DFT results

| Formula | Space group | Case | Functional | Cell volume per atom [Å³ per atom] |
|---|---|---|---|---|
| monoclinic MgGaF₅ | C2/c, #15 | (100) biaxial strain, ε = -3.6% | HSE06 | 11.2 |